Simulation summary

Compound, Symmetry, Functional, Remark, Energy of mixing from SrNbO3 and SrZrO3 in the Pm-3m structure [meV/atom]
Sr3ZrNb2O9, P-3m1, DFT (r2SCAN), doubtful: the cell and its end members may not have kept one structure, 12.27